Simulation summary

We ran WC on MoW6 in C2/m and found that its N(E) within ~0.2 eV of E_F is 0.489 states/eV per atom.
We ran r2SCAN+rVV10 on Ir2AgPt3Ni2Al8 in Amm2 (remark: doubtful: it includes the strain energy of another functional's geometry) and found that its ΔH_f is -0.8 eV atom⁻¹.
When C6H4FNO in P21 is calculated with r2SCAN+D3(BJ), the ΔH_f is -0.1 eV atom⁻¹.
We ran PET-OMat-S+D3(BJ) (machine-learned potential) on C12H6Se6 in C2/c (remark: doubtful: it relaxed to a cell whose proportions differ from the given one's by over 8%; without LO-TO splitting) and found that its ω_max(Γ) is 3150 1/cm.